Calculated properties

formula; symmetry; theory; result; measured
Ir2Pt; P-3m1; DFT (r2SCAN); bulk modulus 336 GPa; -
Zn3InSb3; R-3; r2SCAN+rVV10; states at the Fermi level 0.31 per eV per atom; -
Ba2CaMnFe2F14; C2/c; r2SCAN+U; "electrons per atom (filled shells, F 2p) 5.7; band centre from the valence band top (filled shells, F 2p) -4.33 eV"; -
CoPt3; R-3m; r2SCAN + SOC; "magnetic anisotropy constant 8.19 MJ/m³; magnetic anisotropy energy 3.0 meV per magnetic atom; magnetic anisotropy field 35 T; magnetic hardness parameter 5.39; bound on the energy product 70 kJ/m³; spin magnetisation 0.60 T"; "CoPt3 (Pm-3m): saturation magnetisation 0.377 T; CoPt3 (phase not stated): magnetic anisotropy constant 0.38 MJ/m³ (uniaxial perpendicular Ku, polycrystalline MBE film grown on silica at 300 C)"
V2WCr; P4/mmm; DFT (r2SCAN); "reflectance (450 nm) 58 %; reflectance (550 nm) 59 %; reflectance (633 nm) 57 %; reflectance (650 nm) 57 %"; -
Y3GeTe2; Immm; r2SCAN+rVV10; resistivity times mean free path along worst axis 29.0 ×10⁻¹⁶ Ω m²; -
CuZnMnSnSe4; I-4; r2SCAN+rVV10; magnetic moment 0.00 μB/atom; -
Ba5Sb8S17; C2/c; r2SCAN+rVV10; formation energy -1.09 eV/atom; -
La3Ni7Ru2; R-3m; DFT (r2SCAN); "electrons per atom (filled shells, La 5d) 2.5; band centre from the Fermi level (filled shells, La 5d) -2.85 eV; electrons per atom (filled shells, La 4f) 0.3; band centre from the Fermi level (filled shells, La 4f) -1.85 eV; electrons per atom (filled shells, Ni 3d) 8.8; band centre from the Fermi level (filled shells, Ni 3d) -1.93 eV"; -
Y3NiSe2; Immm; hybrid DFT (HSE06); "sizes of the largest moments within atomic spheres (Ni) 0.24 μB; sizes of the largest moments within atomic spheres (Y) 0.22 μB"; -
AuAsOSe; P21; r2SCAN shifted to the HSE06 gap; "refractive index at 589 nm (along b) 2.53; refractive index at 589 nm (nearly perpendicular to the ab plane) 2.67; refractive index at 589 nm (at 3° from a) 2.82"; -
TlBaVSe4; P21/m; r2SCAN+rVV10; "energy above hull 0.0 meV/atom; cohesive energy 4.09 eV/atom; density 5.60 g/cm³; formation energy with spin-orbit coupling -1.168 eV/atom"; -